Calculated properties

DFT-r2SCAN predicts that interstitial N at the coincidence interface of Si-terminated CoSi2(111) with β-Si3N4(0001) (most stable interstitial site, one solute atom per 0.49 nm², matched at 4:1 surface cells, rotated by 0°, Si3N4 strained by -1.2% and -1.2%) (remark: not checked against measurements; an idealized interface, with no sites tried inside the Si3N4; depends on the coverage, as the cell is narrow) has a segregation energy from its most stable form, which pushes one Co off its site into an interstice, in bulk CoSi2 (negative if bound) of -1.71 eV.